amorphous HfO₂ with 6.7 OH/nm², HfI4 adsorbed on a full inhibitor layer of (dimethylamino)trimethylsilane (bound by SiMe3(NMe2) + H* → SiC3H9* + C2H7N; 2.5 per nm²), less one molecule per cell,, cell footprint 1.19 nm², gas pressure set to 10 Pa
functional: transition-state theory on optB88-vdW//r2SCAN+rVV10
remark: not checked against measurements; it binds more strongly between the inhibitors; one patch of a glass that a learned potential made; with estimated vibrations
common logarithm of the fraction of sites occupied by the intact molecule at equilibrium at 250 °C, disregarding reactions: -2.1